Compound; Space group; Method; Interband imaginary permittivity ε″ at 0.5 eV; Interband imaginary permittivity ε″ at 0.75 eV; Interband imaginary permittivity ε″ at 1 eV; Interband imaginary permittivity ε″ at 1.25 eV; Interband imaginary permittivity ε″ at 1.5 eV; Interband imaginary permittivity ε″ at 2 eV
Zr3Ir2Cu; Cmmm; r2SCAN; 73; 45; 39; 33; 23; 12
Na₃Cl; P4/mmm, No. 123; r2SCAN+rVV10; 0.05; 0.83; 1.2; 8.1; 5.7; 2.9